## cyclo[CH(CH$_{2}$CH$_{3}$)CH$_{2}$CH$_{2}$CH$_{2}$CH$_{2}$CH$_{2}$] surface species on molybdenum (321)
rev-vdW-DF2 results
shortest C–Mo bond length between adsorbate and surface: 2.69 Å
shortest H–Mo bond length between adsorbate and surface: 2.14 Å
largest C-C bond length inside the adsorbate: 1.54 Å